With r2SCAN+rVV10, we obtain for K(110)/B-terminated ReB2(0001) (rhenium diboride structure) a work of separation (WoS) of 1.44 J m⁻², a W_ad (capped at 2γ_metal) of 0.26 J m⁻², a contact angle of 0 ° and an interfacial distance of 2.55 angstrom.
With r2SCAN+rVV10, we obtain for Nb(110)/MoB(112) (α-MoB structure) (remark: this method failed its lab check) a work of separation (WoS) of 4.72 J m⁻², a W_ad (capped at 2γ_metal) of 4.72 J m⁻² and a contact angle of 25 °.
With r²SCAN, we obtain for the SrSi/Si(111) contact, with Se segregated at the interface a specific interfacial energy of -0.24 J m⁻².
Calculations on a film of I41/amd ThSiO4(100) on I-42d CuGaS2(101) with r2SCAN+rVV10 with HSE06 band edges yield an E_v(film) - E_v(substrate) of -3.05 eV and an E_c(film) - E_c(substrate) of 1.57 eV.
Calculations on a Ccce AuSn4(010)/Imma SiB3(100) stack with r2SCAN+rVV10 (remark: this method failed a lab check: work of separation) yield a work of interfacial separation of 2.58 J m⁻².
Calculations on a P4/mmm TiAl(001)/I-42m Cu2ZnSiTe4(001) stack with r2SCAN+rVV10 yield a minimum interfacial distance of 2.52 angstrom and an interface dipole (ID) of -0.06 eV.
Calculations on P63/mmc AgAlO2(10-10) on I-42d AgGaTe2(110) with r2SCAN+rVV10 with HSE06 band edges yield an E_v(film) - E_v(substrate) of -1.78 eV and an E_c(film) - E_c(substrate) of 0.04 eV.
With HSE06 with spin–orbit coupling, we obtain for the junction between Hg0.25Mg0.75S0.6875Te0.3125 and InAs0.375P0.375Sb0.25, strained to InAs (110) (remark: this method failed a lab check: barrier for electrons) an E_c(second layer) - E_c(first layer) of -0.535 eV.
Calculations on TiZn3 on 3C-SiC(110) with r²SCAN yield a specific interfacial energy of 2.06 J m⁻².
With r2SCAN with hybrid band edges, we obtain for a-Hf0.8Er0.2O1.9 on GaN (remark: a learned potential made the glass; this method failed a lab check: barrier for electrons; 4f levels left out) an electron injection barrier of 1.878 eV.
Calculations on the YS/InGaP2(001) contact with r²SCAN yield a specific interfacial energy of 0.15 J m⁻².
Calculations on a Pm-3m NiAl(110)/Pn-3m Ag2O(110) stack with r2SCAN+rVV10 yield a minimum interfacial distance of 1.78 angstrom and an interface dipole (ID) of 0.76 eV.
Calculations on the PtSi/Si(110) contact, with Ga segregated at the interface with r²SCAN yield a specific interfacial energy of 0.66 J m⁻².
Calculations on Os(0001)/BeO(11−20) (wurtzite structure) with r2SCAN+rVV10 with HSE06 band edges yield a barrier height Φ_Bn of 5.34 eV.
With r2SCAN+rVV10, we obtain for a Pm-3m Pd3Sn(100)/I-4 Cu2ZnSnSe4(100) stack (remark: this method failed a lab check: work of separation) a work of interfacial separation of 2.20 J m⁻².
With r2SCAN+rVV10 with HSE06 band edges, we obtain for a film of Pm-3m SrTiO3(110) on Fd-3m La2Hf2O7(110) an E_v(film) - E_v(substrate) of -0.04 eV and an E_c(film) - E_c(substrate) of -2.61 eV.